Calculated properties

[HSE06] substitutional N on an O site near the amorphous HfO2/amorphous InGaZn4O7 interface, z = 2.9 Å into a-InGaZn4O7 (z = 0 at interface 2), bonding neighbors: 1 Ga, 3 Zn (remark: one site in one model; a metastable level; the glass itself may hold the carrier; includes a wider rearrangement of the stack; not converged with the cell's size; its depth differs with its charge; this method missed its lab check; includes rebonding): vertical charge transition level above the VBM of amorphous InGaZn4O7 (charge 0 → +1) = 0.20 eV, ionic relaxation energy in charge state +1 after a vertical transition from charge state 0 = 2.14 eV, ΔQ (+1/0) = 26.3 amu^½ Å